First-principles data

[r²SCAN] Fe3MnSc2 (R-3m): total magnetic moment per atom = 0.00 μ_B/atom